{"compound": "gaseous GeMe3(NEtMe)", "system": "name: (ethylmethylamino)trimethylgermane", "method": "binary-encounter-Bethe (BEB) theory on Hartree-Fock orbitals with an ωB97M-V threshold", "remark": "this method missed its lab check", "maximum total electron-impact ionization cross section [Å²]": 22.6}
{"compound": "α-Al2O3", "system": "Bi substitutional on Al, charge +1, spin 1/2, about C3 symmetry", "method": "r²SCAN on HSE06 geometries", "total spin population on the Al atoms [electrons]": -0.01, "total spin population on the Bi atoms [electrons]": 0.24, "total spin population on the O atoms [electrons]": 0.77}
{"compound": "CH3CH2I(ads) → CH2CH2I(ads) + H(ads) on acetylacetonate-covered Rh(111) (1.9 ligands/nm²)", "system": "1.57 nm² cell, acac: acetylacetonate", "method": "r²SCAN+rVV10//rev-vdW-DF2", "remark": "not checked against measurements; an adsorbed state may be short-lived; the slab's lower magnetic state isn't used", "reaction energy E_rxn, non-interacting separate adsorbates [eV]": 0.15}
{"compound": "Sc(N(CH3)2)3 adsorbed on Al/Sc-terminated Al3Sc(111) precovered with 6.9 CH3 per nm²", "system": "cell cross-section 2.03 nm^2", "method": "r²SCAN+rVV10//rev-vdW-DF2", "remark": "the same calculation in rev-vdW-DF2 missed its lab check on clean surfaces", "adsorption energy, with more negative values meaning stronger binding [eV]": -1.30}
{"compound": "fluorine-terminated m-HfO2(001) with a bridging F density of 7.6 nm⁻²", "system": "C atom (bonded to 3 H and C) of intact adsorbed EtSH, at a coverage of 0.95/nm²", "method": "r²SCAN on r²SCAN+rVV10 geometries", "remark": "one of several forms of this termination; the surface is metastable, as it has a lower form", "Bader charge on C in the ground state [e]": 0.08, "final-state partial charge on C from Bader analysis, including the charge of the core hole [e]": -1.09, "change in adsorbate Bader electron population from the ground state to the core-hole state (overestimates electron transfer)": 0.10}
{"compound": "H-terminated Si(111) except at the reaction site", "system": "reaction Si3H8(g) → SiH(SiH3)2* + H* (dissociative adsorption) at two neighbouring top atoms (bare Si and bare Si), periodic surface cell, 1.15 nm²", "method": "RPBE//r²SCAN+rVV10", "remark": "r2SCAN+rVV10 missed its lab check on barriers; a lower path may exist", "activation energy from the adsorbed state [eV]": 0.15, "transition state energy with respect to the isolated reactants [eV]": 0.30, "activation energy for the back reaction [eV]": 2.19, "overall energy barrier (largest rise from any state to a later one) [eV]": 0.30}
{"compound": "reaction AlI3* → AlI2* + I* on Al-terminated γ-TiAl(110) precovered with 8.8 CH3 per nm²", "system": "cell cross-section 1.37 nm^2", "method": "harmonic transition-state theory on r²SCAN+rVV10//rev-vdW-DF2", "remark": "the same calculation in rev-vdW-DF2 missed its lab check on clean surfaces' barriers; the layer has a lower arrangement that the search missed; the barrier may be too high, as the path starts above the reactants' lowest state; the saddle has no imaginary mode on a rigid slab; the surface itself rearranges; the search may have missed a lower arrangement of the layer; may include a further rebuilding of the surface; the layer is metastable; the slab's lower magnetic state isn't used; may be too fast, as any rise to the separated fragments isn't counted", "log10 γ (reaction probability per gas-phase collision with the surface, no blocking by the layer, 300 °C)": -1.5}
{"compound": "Ta2C", "space_group": "P-3m1", "system": "Cl trapped at a vacancy of Ta, Cl next to 3 Ta and 3 C, including the vacancy's formation, Cl taken from Cl2 gas, removed Ta referred to the pure element", "method": "PBEsol on rescaled r²SCAN geometries", "remark": "not checked against measurements", "dissolution energy neglecting zero-point vibrations [eV]": 3.78, "energy of solution corrected for zero-point vibrations using r2SCAN frequencies [eV]": 3.82}
{"compound": "HBr/Y2O3(111) (bixbyite phase, coverage 4.6 nm⁻², clean starting surface)", "system": "removal of one surface atom as H2O(g), 1.94 nm^2 surface supercell", "method": "RPBE//r²SCAN+rVV10", "remark": "not checked against measurements; a rebuilt layer, which a real surface needn't reach; an upper bound", "lowest-energy removal cost among the sites examined, any ligands taken off the surface [eV]": 0.93}
{"compound": "amorphous mixed oxide of indium, gallium and zinc in the atomic proportions 1:1:2", "system": "O atom (bonded to 2 In and 1 Ga; to 2 In, 1 Ga and 1 Zn without the defect; 2.61 Å from the defect) at an O vacancy holding one H (charge -1; as H on metal; the missing O was bonded to 1 In, 1 Ga and 2 Zn; nearest metals In at 2.0 Å, Zn at 2.0 Å, Zn at 2.1 Å, Ga at 2.2 Å and Zn at 3.4 Å)", "method": "DFT-r2SCAN", "remark": "not checked against measurements; a learned potential made the glass; metals trap two of the electrons, and in HSE06 such forms are almost never as stable as charge +1; without the cell's charged background, about 0.2 eV higher per unit of positive charge; with the core hole its sign may differ", "O 1s XPS binding energy shift (initial-state approximation) referenced to the mean of all O sites in the defect-free film [eV]": -0.07, "defect-induced initial-state shift in the O 1s binding energy of the same atom [eV]": 0.09}
{"compound": "boron nitride", "space_group": "P63mc", "system": "hexagonal wurtzite, tensile loading parallel to [10-10], cell otherwise free to deform", "method": "RPBE", "remark": "not checked against measurements", "critical engineering strain ε_c at peak tensile stress [%]": 11.7}
{"compound": "alpha-cristobalite SiO2 (101) surface carrying 4.9 × 10¹⁴ single silanols/cm²", "system": "band of the symmetric C-H stretch of CH3 bonded to Al (3 modes per cell) at the reacting site after the step O-SiMe3* + [AlMe2(OiPr)]2 → O-Al2Me3(OiPr)2* + SiMe4 (earlier: SiMe3(NMe2) binds at O-H and loses NMe2 as HNMe2), supercell cross-section 1.6 nm²", "method": "r²SCAN+rVV10", "remark": "such values missed their lab check in r2SCAN+rVV10; the product may have lower forms", "position of the band's lowest-lying mode in the harmonic approximation [cm-1]": 2979, "highest harmonic frequency in the band [cm-1]": 2991, "harmonic vibrational frequency for an electric field normal to the surface [cm-1]": 2990, "harmonic frequency ω as probed by a surface-parallel IR field [cm-1]": 2983}
{"compound": "Mg monomer at a close-packed step on Cu(100)", "method": "DFT-PBEsol", "remark": "the same calculation in r2SCAN+rVV10 missed its lab check on metal adatoms", "adsorption energy at the step foot, relative to the free atom (negative = bound) [eV]": -2.449}
{"compound": "wurtzite zinc(II) oxide", "space_group": "P63mc", "system": "point defect Ir_Zn, spin magnetic moments of 0 and 1 μB in charge states +3 and +2, respectively", "method": "r²SCAN + one-dimensional multiphonon theory with HSE06 coupling", "remark": "one charge would lose its carrier to a band; from an extrapolated curve; other routes probably dominate; such values missed their lab check badly, and real capture can be far faster", "electron capture cross-section σ_n at 300 K via direct multiphonon emission, defect charge q = +3 before capture [cm²]": 8.8e-16}
{"compound": "titanium mononitride", "space_group": "Fm-3m", "system": "point defect C_i, lowest-energy site, C referenced to CH4 with H2 as by-product", "method": "PBEsol on rescaled r²SCAN geometries", "remark": "not checked against measurements", "dissolution energy neglecting zero-point vibrations [eV]": 7.03, "energy of solution corrected for zero-point vibrations using r2SCAN frequencies [eV]": 6.50}
{"compound": "(110) facet of ZnF2", "system": "ligand transfer F* + NbCl5 → Cl* + NbFCl4, which hands Cl to a top Zn atom (originally bonded to 5 F), 1.65 nm^2 surface supercell", "method": "transition-state theory on r²SCAN+rVV10", "remark": "this method missed its lab check on barriers; a higher saddle may lie on the way; a lower path may exist; the products lie above the transition state; the saddle may be that of another motion", "log10 of the rate coefficient in s⁻¹ for crossing the activation barrier from the adsorbed state, 150 °C": 4.7, "log10 of the rate coefficient in s⁻¹ for crossing the activation barrier from the adsorbed state, 250 °C": 6.2, "log10 of the rate coefficient in s⁻¹ for crossing the activation barrier from the adsorbed state, 350 °C": 7.3}
{"compound": "ZB gallium(III) arsenide", "system": "(Ga_As–Ga_As) defect complex, charge +1, spin 1/2, about Cs symmetry, nucleus: Ga with 4 As at 2.44 to 2.45 Å, 5.72 Å from the atom with the most spin, mean of 2 alike", "method": "DFT-HSE06", "remark": "the ground state is unsure; the isotropic part lacks core polarization", "A_iso(⁶⁹Ga) [MHz]": 25.0, "⁶⁹Ga anisotropic hyperfine parameter b (A∥ = a + 2b) [MHz]": 7.23}
{"compound": "amorphous In-Ga-Zn oxide (In:Ga:Zn = 3:2:1)", "system": "O atom (bonded to 3 In and 1 Zn; to 3 In and 2 Zn without the defect; 2.19 Å from the defect) at an O vacancy holding one H (charge +1; as H on metal; the missing O was bonded to 2 In, 1 Ga and 1 Zn; nearest metals Ga at 1.8 Å, Zn at 2.1 Å, In at 2.2 Å, In at 2.5 Å and In at 3.4 Å)", "method": "LAK on r²SCAN geometries", "remark": "such values missed their lab check; a learned potential made the glass", "nuclear quadrupole coupling constant C_Q of ¹⁷O [MHz]": -3.16}
{"compound": "PtAl2", "space_group": "Fm-3m", "method": "RPBE on rescaled r²SCAN geometries", "bulk DOS at the Fermi level [states/(eV atom)]": 0.403}
{"compound": "In2O3 in the amorphous state", "system": "O atom (bonded to 4 In; to 3 In without the defect; 3.74 Å from the defect) at interstitial H (charge -1; as a hydroxyl; nearest metals In at 2.6 Å, In at 2.7 Å, In at 2.9 Å, In at 3.2 Å and In at 3.2 Å)", "method": "HSE06 on r²SCAN geometries", "remark": "such values missed their lab check; a learned potential made the glass; metals trap two of the electrons, and in HSE06 such forms are almost never as stable as charge +1; includes a lasting rearrangement of the glass", "nuclear quadrupole coupling constant C_Q of ¹⁷O [MHz]": 4.35}
{"compound": "clean (100) surface of germanium with p(2×2) ordering of buckled dimers", "system": "intact adsorbed TaCl5, at a coverage of 0.78/nm²", "method": "r²SCAN on r²SCAN+rVV10 geometries", "ΔVL on adsorption with respect to the adsorbate-free substrate [eV]": 0.31}
{"compound": "amorphous In-Ga-Zn oxide (In:Ga:Zn = 2:1:3)", "system": "90 O atoms, defect-free, quenched sample 3", "method": "DFT-r2SCAN", "remark": "not checked against measurements; a learned potential made the glass", "initial-state O 1s BE shift vs. the overall O mean, averaged over the 5 atoms with 3 In and 1 Zn nearest neighbors [eV]": -0.08, "average initial-state O 1s binding energy shift of the 3 atoms coordinated by 1 In, 1 Ga and 1 Zn relative to the overall O average [eV]": -0.12, "average initial-state O 1s binding energy shift of the 7 atoms coordinated by 1 In, 1 Ga and 2 Zn relative to the overall O average [eV]": 0.21, "initial-state O 1s BE shift vs. the overall O mean, averaged over the 5 atoms with 1 In and 2 Zn nearest neighbors [eV]": -0.16, "initial-state O 1s BE shift vs. the overall O mean, averaged over the 10 atoms with 1 In and 3 Zn nearest neighbors [eV]": -0.02}
{"compound": "HCOOH* → HCO* + OH* on ruthenium(10-15) with a preadsorbed chd layer of 1.2 molecules per nm²", "system": "1.69 nm² cell, chd: 1,3-cyclohexadiene", "method": "r²SCAN+rVV10//rev-vdW-DF2", "remark": "the same calculation in rev-vdW-DF2 missed its lab check on clean surfaces' barriers; the clean surface's cell may differ in width", "E_TS(covered) − E_TS(clean), both relative to the gas phase [eV]": 0.23}
{"compound": "polar orthorhombic (Pca21) HfO2 with Sr on 6.25% of the cation sites and Mo on 6.25% of the cation sites", "system": "σ = 0, single SQS configuration, Hf28Sr2Mo2O64", "method": "DFT-HSE06", "remark": "not checked against measurements; uncertain, as one strain is very soft", "bulk modulus (Voigt–Reuss–Hill average) [GPa]": 134, "VRH shear modulus [GPa]": 83}
{"compound": "monoclinic zirconium dioxide", "system": "(Ta_Zr–Ca_Zr) defect complex, charge -2, spin 1/2, about C1 symmetry, nucleus: Zr with 7 O at 2.06 to 2.27 Å, 3.43 Å from the atom with the most spin", "method": "DFT-HSE06", "∫(ρ↑ − ρ↓) dV over the atom's Voronoi cell [electrons]": 0.012, "N_s↑ − N_s↓ in the atom's PAW sphere [electrons]": 0.003, "N_d↑ − N_d↓ in the atom's PAW sphere [electrons]": 0.009}
{"compound": "amorphous InGaZnO4 of low density (5.24 g/cm³)", "system": "O atom (bonded to 1 In, 2 Ga and 1 Zn; 2.99 Å from the defect) at interstitial H (charge +1; as a hydroxyl; nearest metals Ga at 2.4 Å, Ga at 2.6 Å, In at 2.8 Å, In at 3.1 Å and Zn at 3.3 Å)", "method": "DFT-r2SCAN", "remark": "such values missed their lab check; a learned potential made the glass; includes a lasting rearrangement of the glass", "nuclear quadrupole coupling constant C_Q of ¹⁷O [MHz]": -2.18, "quadrupole asymmetry parameter η": 0.28}
{"compound": "amorphous Ga-Zn mixed oxide with a molar Ga-to-Zn ratio of 1:2", "system": "O atom (of those within 4 Å) whose 1s level changes most at an O vacancy holding one H (charge +1)", "method": "DFT-r2SCAN", "remark": "such values missed their lab check; a learned potential made the glass; some sites include a lasting rearrangement of the glass", "21-site mean of the magnitude of C_Q = eQV_zz/h for O-17 [MHz]": 3.29, "unsigned ¹⁷O QCC (C_Q), min. over 21 sites [MHz]": 1.63, "maximum absolute nuclear quadrupole coupling constant C_Q of oxygen-17 among 21 sites [MHz]": 5.98, "1σ spread in the magnitude of C_Q(¹⁷O) across 21 sites [MHz]": 1.35, "mean absolute ¹⁷O NQCC (C_Q) for the 5 sites with a first coordination shell of 1 Ga and 2 Zn [MHz]": 4.76, "mean absolute ¹⁷O NQCC (C_Q) for the 10 sites with a first coordination shell of 1 Ga and 3 Zn [MHz]": 2.42}
{"compound": "NbSi2", "space_group": "P6222", "system": "free-standing 0.79 nm thick (10-10) film, 11 atomic layers, both faces Si-terminated and cut 0.66 Å above the next Si layer, 300 K, current along [0001]", "method": "RPBE on rescaled r²SCAN geometries", "remark": "not checked against measurements", "width-normalized ballistic conductance [G₀/nm]": 3.97, "ballistic conductance per unit cross-sectional area [×10¹⁵ S/m²]": 0.388, "ballistic conductance per unit area relative to bulk": 1.14, "ratio of electrical conductivity to that of the bulk for a common constant relaxation time": 0.524}
{"compound": "amorphous In-Ga-Zn oxide (In:Ga:Zn = 1:4:1)", "system": "H atom (neighbours Ga at 1.57 Å (which has 4 O); nearest O at 2.34 and 2.44 Å) at interstitial H (charge -1; as H on metal; nearest metals Ga at 1.6 Å, Zn at 2.4 Å, Ga at 2.8 Å, Zn at 2.9 Å and Ga at 3.0 Å)", "method": "HSE06 on r²SCAN geometries", "remark": "such values missed their lab check, which had only other elements; a learned potential made the glass; usually not the lowest form at this charge", "C_Q(²H) [MHz]": 0.069, "quadrupole asymmetry parameter η": 0.05}
{"compound": "amorphous Ga-Zn oxide (Ga:Zn = 5:1)", "system": "H atom (neighbours Ga at 1.55 Å (which has 4 O), Ga at 2.05 Å (4 O); nearest O at 2.40 and 2.47 Å) at interstitial H (charge -1; as H on metal; nearest metals Ga at 1.6 Å, Ga at 2.1 Å, Ga at 2.5 Å, Ga at 3.0 Å and Ga at 3.7 Å)", "method": "HSE06 on r²SCAN geometries", "remark": "such values missed their lab check, which had only other elements; a learned potential made the glass; usually not the lowest form at this charge; includes a lasting rearrangement of the glass", "C_Q(²H) [MHz]": 0.074, "quadrupole asymmetry parameter η": 0.28}
{"compound": "rhodium aluminide", "space_group": "Pm-3m", "system": "vacancy-mediated Co diffusion, occupying the Rh lattice site, associated with a missing Rh atom", "method": "optB86b-vdW on r²SCAN geometries", "remark": "not checked against measurements", "solute–vacancy binding energy (positive = attractive) [eV]": 0.06}
{"compound": "diamond(100)-(2×1), with one H on each dimer atom, after replacing 4.0 H per nm² by Br", "system": "reaction H(surface) + HBr(g) → Br(surface) + H2(g), 1.01 nm^2 surface supercell", "method": "HSE06//r²SCAN+rVV10", "remark": "r2SCAN+rVV10 missed its lab check on metals", "average reaction energy from zero to this coverage [eV]": 0.90, "mean reaction energy between 1.0 nm⁻² and this coverage [eV]": 0.91}